First-principles data

InGaP₂ (space group No. 156), under uniaxial strain of +2% in the [0001] direction by PBEsol+D3(BJ) → average volume per atom 22.6 A^3/atom